Computed values

La2Ni4AlSi [P-3m1, trigonal]; r²SCAN; reflectivity (450 nm) 49 %; reflectivity (550 nm) 52 %; reflectivity (633 nm) 56 %; reflectivity (650 nm) 56 %
La2RuRh3 [P63/mmc]; r²SCAN; reflectivity (450 nm) 61 %; reflectivity (550 nm) 59 %; reflectivity (633 nm) 60 %; reflectivity (650 nm) 60 %
PdTe2 [Cmce, orthorhombic]; r²SCAN+rVV10; reflectivity (450 nm) 63 %; reflectivity (550 nm) 68 %; reflectivity (633 nm) 66 %; reflectivity (650 nm) 65 %
BaMgPdAg [R3m, rhombohedral]; r²SCAN; reflectivity (450 nm) 49 %; reflectivity (550 nm) 56 %; reflectivity (633 nm) 62 %; reflectivity (650 nm) 63 %